Computed values

ωB97M-V/SMD//B3LYP-D4 run on Al2O3 model cluster Al(OH)2(H2O)-OAl(OH)2(H2O) at the first transition state of its aluminum–oxygen bond cleavage by HCl in aqueous medium, 3 further explicit waters, etchant at 1 mol/L, its parts already together, a path on which the metal first binds the new group; at this point: Al-Cl forms and H transfer finished: Al–O(leaving group) Wiberg bond index = 0.44, IAO atomic charge at the Al centre = 1.42 e, leaving-oxygen IAO charge = -0.89 e, Wiberg bond order of the Al–Cl bond being formed = 0.40